Computed values

At the r2SCAN level, BCo2 in I4/mcm shows a density of 8.29 g/cm³, an energy above competing phases of 8 meV/atom, a cohesive energy of 5.37 eV/atom and a states at Fermi level of 0.40 per eV per atom. Measurements on BCo2 (I4/mcm) find a density of 8100 kg/m³. At the r2SCAN level, Pd5Ta in C2/m shows a density of 13.05 g/cm³, an energy above competing phases of -8 meV/atom, a cohesive energy of 5.14 eV/atom and a states at Fermi level of 0.40 per eV per atom. According to r2SCAN, Rb2LiVO4 in Cmc21 has a density of 3.61 g/cm³, an energy above competing phases of -21 meV/atom and a cohesive energy of 4.83 eV/atom. At the r2SCAN level, InPtTm in P-62m shows a density of 12.65 g/cm³, an energy above competing phases of -60 meV/atom and a states at Fermi level of 0.73 per eV per atom. At the r²SCAN+U level, Li4Ni3O16P4Sn in Pm shows a density of 3.88 g/cm³ and an energy above competing phases of 57 meV/atom. At the r²SCAN+rVV10 level, AgMg2InTe4 in I-42m shows a density of 4.83 g/cm³, an energy above competing phases of 9 meV/atom and a cohesive energy of 3.09 eV/atom. According to r²SCAN+rVV10, VTe2 in P-3m1 has a density of 6.57 g/cm³, an energy above competing phases of 105 meV/atom, a cohesive energy of 3.73 eV/atom and a states at Fermi level of 0.57 per eV per atom. At the r2SCAN level, Ta4AlC3 in P63/mmc shows a density of 12.78 g/cm³, an energy above competing phases of 4 meV/atom, a cohesive energy of 7.94 eV/atom and a states at Fermi level of 0.35 per eV per atom. In experiments on Ta4AlC3 (P63/mmc), the density is 13.2 g/cm³ (β, 413 MAX phase). According to HSE06, Cu7S4 in Pnma has a density of 5.54 g/cm³ and an energy above competing phases of 19 meV/atom. In the lab, it shows a density of 5.68 g/cm³ (anilite, X-ray density). At the r2SCAN level, InNiSc in Pmma shows a density of 6.81 g/cm³, an energy above competing phases of 0 meV/atom, a cohesive energy of 4.22 eV/atom and a states at Fermi level of 0.72 per eV per atom. According to r2SCAN, CsAgTe2 in C2/m has a density of 5.40 g/cm³, an energy above competing phases of 14 meV/atom and a cohesive energy of 2.65 eV/atom. According to r2SCAN, CoP2 in P2_1/c (spin polarization neglected) has a density of 5.17 g/cm³ and a cohesive energy of 4.35 eV/atom. When CoP2 (monoclinic, P21/c) is measured, the density is 5.08 g/cm³ (300 K).